First-principles data

- (40-43) twin interface in WC-type TaN: r2SCAN meta-GGA (remark: not checked against measurements; a lower structure may exist) grain boundary energy 2.746 J/m², excess volume per area 0.54 Å